{"compound": "tetragonal ordered Hf0.2Zr0.8N", "space_group": "No. 87", "method": "the bands' velocities (r2SCAN, with PBEsol's spin-orbit correction)", "unscreened plasma frequency (r2SCAN, spin-orbit corrected where applicable) [eV]": 7.90}
{"compound": "tetragonal intermetallic TaNi5Zn2", "space_group": "No. 123", "system": "spin-orbit: if heavy", "method": "the bands' velocities (r2SCAN, with PBEsol's spin-orbit correction)", "unscreened plasma frequency (r2SCAN, spin-orbit corrected where applicable) [eV]": 2.91}
{"compound": "Ta8Mo", "space_group": "I4/mmm", "method": "the bands' velocities (r2SCAN, with PBEsol's spin-orbit correction)", "unscreened plasma frequency (r2SCAN, spin-orbit corrected where applicable) [eV]": 6.35}
{"compound": "hexagonal BiCZr2", "space_group": "No. 194", "method": "the bands' velocities (r2SCAN, with PBEsol's spin-orbit correction)", "unscreened plasma frequency (r2SCAN, spin-orbit corrected where applicable) [eV]": 5.24}
{"compound": "orthorhombic tantalum germanide TaGe", "space_group": "No. 62", "system": "spin-orbit: if heavy", "method": "the bands' velocities (r2SCAN, with PBEsol's spin-orbit correction)", "unscreened plasma frequency (r2SCAN, spin-orbit corrected where applicable) [eV]": 3.59}
{"compound": "tetragonal Ba10O3Sb4", "space_group": "No. 139", "method": "the bands' velocities (r2SCAN, with PBEsol's spin-orbit correction)", "unscreened plasma frequency (r2SCAN, spin-orbit corrected where applicable) [eV]": 2.05}
{"compound": "tetragonal hafnium tantalum selenide HfTaSe", "space_group": "No. 129", "system": "spin-orbit: if heavy", "method": "the bands' velocities (r2SCAN, with PBEsol's spin-orbit correction)", "unscreened plasma frequency (r2SCAN, spin-orbit corrected where applicable) [eV]": 3.27}
{"compound": "orthorhombic strontium iridium oxide Sr2IrO3", "space_group": "No. 71", "method": "the bands' velocities (r2SCAN, with PBEsol's spin-orbit correction)", "unscreened plasma frequency (r2SCAN, spin-orbit corrected where applicable) [eV]": 3.10}
{"compound": "rhombohedral GeSbTe3", "space_group": "No. 160", "method": "the bands' velocities (r2SCAN, with PBEsol's spin-orbit correction)", "unscreened plasma frequency (r2SCAN, spin-orbit corrected where applicable) [eV]": 3.49}
{"compound": "ZrReSi", "space_group": "P-62m", "system": "spin-orbit: if heavy", "method": "the bands' velocities (r2SCAN, with PBEsol's spin-orbit correction)", "unscreened plasma frequency (r2SCAN, spin-orbit corrected where applicable) [eV]": 2.17}
{"compound": "PbLa4Se3", "space_group": "I4/mmm", "method": "the bands' velocities (r2SCAN, with PBEsol's spin-orbit correction)", "unscreened plasma frequency (r2SCAN, spin-orbit corrected where applicable) [eV]": 3.32}
{"compound": "orthorhombic scandium tantalum carbide ScTaC", "space_group": "No. 59", "method": "the bands' velocities (r2SCAN, with PBEsol's spin-orbit correction)", "unscreened plasma frequency (r2SCAN, spin-orbit corrected where applicable) [eV]": 3.37}
{"compound": "Ti2TaAlC2", "space_group": "P63/mmc", "method": "the bands' velocities (r2SCAN, with PBEsol's spin-orbit correction)", "unscreened plasma frequency (r2SCAN, spin-orbit corrected where applicable) [eV]": 2.84}
{"compound": "Sc4GeTe3", "space_group": "Cmmm", "method": "the bands' velocities (r2SCAN, with PBEsol's spin-orbit correction)", "unscreened plasma frequency (r2SCAN, spin-orbit corrected where applicable) [eV]": 3.20}
{"compound": "tetragonal yttrium zirconium antimonide Y3Zr2Sb3", "space_group": "No. 123", "system": "spin-orbit: if heavy", "method": "the bands' velocities (r2SCAN, with PBEsol's spin-orbit correction)", "unscreened plasma frequency (r2SCAN, spin-orbit corrected where applicable) [eV]": 2.94}
{"compound": "IrO3", "space_group": "R-3c", "method": "the bands' velocities (r2SCAN, with PBEsol's spin-orbit correction)", "unscreened plasma frequency (r2SCAN, spin-orbit corrected where applicable) [eV]": 2.45}
{"compound": "orthorhombic nickel tin arsenide Ni5SnAs2", "space_group": "No. 71", "method": "the bands' velocities (r2SCAN, with PBEsol's spin-orbit correction)", "unscreened plasma frequency (r2SCAN, spin-orbit corrected where applicable) [eV]": 4.07}
{"compound": "trigonal intermetallic Ta3W2Os", "space_group": "No. 164", "system": "spin-orbit: if heavy", "method": "the bands' velocities (r2SCAN, with PBEsol's spin-orbit correction)", "unscreened plasma frequency (r2SCAN, spin-orbit corrected where applicable) [eV]": 5.10}
{"compound": "Hf6NiSb2", "space_group": "P-62m", "method": "the bands' velocities (r2SCAN, with PBEsol's spin-orbit correction)", "unscreened plasma frequency (r2SCAN, spin-orbit corrected where applicable) [eV]": 3.27}
{"compound": "hexagonal hafnium beryllium silicide HfBeSi", "space_group": "No. 194", "method": "the bands' velocities (r2SCAN, with PBEsol's spin-orbit correction)", "unscreened plasma frequency (r2SCAN, spin-orbit corrected where applicable) [eV]": 2.02}
{"compound": "hexagonal scandium tin nitride Sc3SnN2", "space_group": "No. 194", "method": "the bands' velocities (r2SCAN, with PBEsol's spin-orbit correction)", "unscreened plasma frequency (r2SCAN, spin-orbit corrected where applicable) [eV]": 3.63}
{"compound": "NiAs-type ScTe", "space_group": "No. 194", "system": "spin-orbit: if heavy", "method": "the bands' velocities (r2SCAN, with PBEsol's spin-orbit correction)", "unscreened plasma frequency (r2SCAN, spin-orbit corrected where applicable) [eV]": 3.12}
{"compound": "trigonal C2Hf3N", "space_group": "No. 164", "system": "spin-orbit: if heavy", "method": "the bands' velocities (r2SCAN, with PBEsol's spin-orbit correction)", "unscreened plasma frequency (r2SCAN, spin-orbit corrected where applicable) [eV]": 5.45}
{"compound": "Zr4AsTe5", "space_group": "C2/m", "method": "the bands' velocities (r2SCAN, with PBEsol's spin-orbit correction)", "unscreened plasma frequency (r2SCAN, spin-orbit corrected where applicable) [eV]": 2.14}
{"compound": "orthorhombic intermetallic Sc2GaSn3", "space_group": "No. 38", "system": "spin-orbit: if heavy", "method": "the bands' velocities (r2SCAN, with PBEsol's spin-orbit correction)", "unscreened plasma frequency (r2SCAN, spin-orbit corrected where applicable) [eV]": 5.03}
{"compound": "orthorhombic tungsten aluminum boride W2AlB2", "space_group": "No. 65", "system": "spin-orbit: if heavy", "method": "the bands' velocities (r2SCAN, with PBEsol's spin-orbit correction)", "unscreened plasma frequency (r2SCAN, spin-orbit corrected where applicable) [eV]": 5.00}
{"compound": "cubic calcium hafnium nitride CaHf3N4", "space_group": "No. 221", "system": "spin-orbit: if heavy", "method": "the bands' velocities (r2SCAN, with PBEsol's spin-orbit correction)", "unscreened plasma frequency (r2SCAN, spin-orbit corrected where applicable) [eV]": 6.48}
{"compound": "W2C", "space_group": "Pbcn", "method": "the bands' velocities (r2SCAN, with PBEsol's spin-orbit correction)", "unscreened plasma frequency (r2SCAN, spin-orbit corrected where applicable) [eV]": 4.33}
{"compound": "Hf4RhHg", "space_group": "P4/mmm", "method": "the bands' velocities (r2SCAN, with PBEsol's spin-orbit correction)", "unscreened plasma frequency (r2SCAN, spin-orbit corrected where applicable) [eV]": 3.70}
{"compound": "orthorhombic calcium iridium palladium phosphide Ca2IrPdP2", "space_group": "No. 26", "method": "the bands' velocities (r2SCAN, with PBEsol's spin-orbit correction)", "unscreened plasma frequency (r2SCAN, spin-orbit corrected where applicable) [eV]": 2.39}
{"compound": "hexagonal intermetallic Zr5CdPb3", "space_group": "No. 193", "method": "the bands' velocities (r2SCAN, with PBEsol's spin-orbit correction)", "unscreened plasma frequency (r2SCAN, spin-orbit corrected where applicable) [eV]": 2.52}
{"compound": "hexagonal OSb3Zr5", "space_group": "No. 193", "method": "the bands' velocities (r2SCAN, with PBEsol's spin-orbit correction)", "unscreened plasma frequency (r2SCAN, spin-orbit corrected where applicable) [eV]": 2.25}